| Formula | Symmetry | Case | Theory | Result |
|---|---|---|---|---|
| BaRa<sub>3</sub>F<sub>8</sub> | Pm-3m, cubic | - | r2SCAN | m<sub>h</sub>* (harmonic average over directions) 3.338 m_e; maximum phonon frequency at Γ (simulation cell) 307.4 cm⁻¹; mixing energy relative to RaF<sub>2</sub> and BaF<sub>2</sub> in the Fm-3m structure 2.340 meV per atom |
| NbP2 | C2/m | -1% biaxial strain in the (001) plane | SCAN+rVV10 | average volume per atom 15.7 Å³ per atom |